At the harmonic transition-state theory on RPBE//rev-vdW-DF2 level, the reaction CF3C(O)2CHC(CF3)O* → hfac* + O* on Ru(0001) (hfac: hexafluoroacetylacetonate) shows a log10 kf(200 °C) in s⁻¹ of 10.0, a log10 kf(300 °C) in s⁻¹ of 10.5, a log10 kf(400 °C) in s⁻¹ of 10.9 and a log10 of the site-normalized backward rate constant in s⁻¹ at unit coverages, 300 °C of 1.7.
According to harmonic transition-state theory on rev-vdW-DF2, H2* → 2 H* on Cl-precovered Mo(110) (5.3 Cl/nm²) (lateral cell area: 1.12 nm²) (remark: this method missed its lab check on clean surfaces' barriers) has a log10 kf(200 °C) in s⁻¹ of 12.8, a log10 kf(300 °C) in s⁻¹ of 12.8, a log10 kf(400 °C) in s⁻¹ of 12.8, a log10 of the site-normalized backward rate constant in s⁻¹ at unit coverages, 300 °C of 4.6 and a log10 of the reactive uptake coefficient at 300 °C, excluding site blocking by the layer of -0.9.
At the ωB97M-V/C-PCM//B3LYP-D4 level, the aqueous oxidation of the Si-H bond of SiH-H on an edge of a ten-atom cage cut from silicon and capped with H, as on a (100) face (a cluster model of silicon) by HO2⁻ (3 more waters included explicitly, 1 mol dm⁻³ etchant, oxidation proceeds stepwise) (remark: this method missed its lab check; the change with temperature is unreliable; probably too high, as this functional overestimates saddles with a long O-O bond) shows a log10(k_Eyring/s⁻¹) per bond at 80 °C with 1 mol/L etchant of 0.8.
At the LAK on r²SCAN geometries level, an O atom (bonded to 2 Ga and 1 Zn at 1.80 to 1.90 Å) in a-InGaZnO4 (cooling rate 3 K/ps) (non-defective cell, melt-quench realization 4) (remark: such values missed their lab check; a learned potential made the glass) shows a C_Q (e²qQ/h) of ¹⁷O of 5.12 MHz.
According to rev-vdW-DF2, Cp adsorbed on Hf/N-terminated HfN(100) (remark: the program warned about an electronic state) has a minimum adsorbate–surface C–Hf distance of 2.76 Å and a longest C-C bond length in the adsorbate of 1.43 Å.
At the HSE06 at r²SCAN's lattice level, the silicon–yttrium complex (SiHf–YHf) in monoclinic hafnia (P21/c) (charge -1, C1 symmetry, local vibrational mode: the 3rd highest of 3, mainly a stretch of O-Si) (remark: its lab check passed, but had no case like this; the structure may be metastable in r2SCAN; may lie within the host's longitudinal optical band) shows a vibrational frequency in the harmonic approximation of 869 cm⁻¹.
According to GGA-PBEsol, a free-standing [0001] nanowire (d = 1.05 nm) of cobalt (Co) (P63/mmc) (33-atom repeat unit, axial transport at 300 K) (remark: not checked against measurements; a lower magnetic state may have been missed; the k-mesh may miscount a channel) has a Sharvin conductance of 9.28 G₀, a Sharvin conductance per unit area of 0.836 ×10¹⁵ S/m², a Sharvin conductance per unit area relative to the bulk value of 0.603, a conductivity ratio σ/σ_bulk assuming equal, constant relaxation times of 0.504 and a majority-spin ballistic conductance fraction G_maj/(G_maj + G_min) of 40 %.
At the RPBE-D3//r²SCAN+rVV10 level, adsorbed SiF4 on the Si0.5Ge0.5(100)-2×1 surface with singly H-terminated dimers (one H per dimer atom) (coverage 0.82 × 10¹⁴ cm⁻², molecular state) (remark: not checked against measurements; one random arrangement of the alloy) shows an adsorption energy, negative when adsorption is favourable of -0.19 eV.
At the TASK on r²SCAN geometries level, 3C-SiC (F-43m) with Al on 1.56% of the Si sites (7.6×10²⁰ cm⁻³) (periodic array of neutral dopants, at the undoped r2SCAN lattice, no spin-orbit coupling) (remark: the same calculation in HSE06 missed its lab check) shows a theoretical shift in band-gap energy when the undoped host is given as many holes, balanced by a uniform negative background charge of 0.021 eV, a hole optical effective mass (undoped host, same hole concentration, jellium background) of 0.655 m_e and a ħω_p (unscreened, undoped host with jellium background, equal hole density) of 1.26 eV.
At the rev-vdW-DF2 level, SiFI2(ads) → SiFI(ads) + I(ads) on NiSi(111) with mixed Ni/Si termination shows a Si-I separation at the saddle point for the dissociating bond of 3.30 Å, a ν‡ (magnitude of the imaginary frequency, fixed slab) of 73 cm⁻¹, a net Bader charge of the adsorbate at the transition state of -0.21 e and a ZPE correction to the forward barrier of -0.01 eV.
At the PBEsol on r²SCAN+rVV10 geometries level, a (100)-oriented tetragonal Hf0.5Zr0.5O2 film (P42/nmc) sandwiched between short-circuited titanium-terminated TiN(111) electrodes (8 cation planes thick, ordered alloy, clamped to the polar phase's lattice, pseudocubic indices, fourfold axis in the plane along the polar phase's long axis, rock-salt TiN strained to fit the film, abrupt single-domain model) (remark: not checked against measurements; the reference film became distorted at an interface) shows a relative energy (same capacitor with a polar film = 0) of 33 meV per formula unit and a part of the energy relative to the polar capacitor that comes from the two interfaces and the field of -0.26 J/m².
According to CCSD(T)//ωB97X-D3(BJ), the gas-phase dissociative ionization e⁻ + BuPO3H2 → CH3CHCH2CH2P(O)(OH)2 + H⁺ + 2 e⁻ (parent molecule: butylphosphonic acid) (remark: not checked against measurements) has a 0 K thermochemical limit for the reaction of 17.80 eV.